With MS0, we obtain for a palladium-on-ruthenium substitution (PdRu) in Ca2RuIr3Si4 (P-4m2) (sublattice concentration 1/4) (remark: doubtful: it includes the strain energy of another functional's geometry) a substitutional energy of -0.51 eV.
Calculations on a bismuth-on-polonium substitution (BiPo) in Sr2MgPoO6 (C2/m) (sublattice concentration 1/4) with vdW-DF2 (remark: doubtful: it includes the strain energy of another functional's geometry) yield a substitutional energy of 0.82 eV.
Calculations on a bismuth-on-selenium substitution (BiSe) in MgCd2SSe2 (Imm2) (sublattice concentration 1/10) with MS-PBEl (remark: doubtful: it includes the strain energy of another functional's geometry) yield a substitutional energy of 2.99 eV.
Calculations on Bi substituting for Te (site 2 of 2) in Ge6SSe3Te2 (P3m1) (1 in 6) with PET-OMAD-S (machine-learned potential) yield a substitutional energy of 0.89 eV.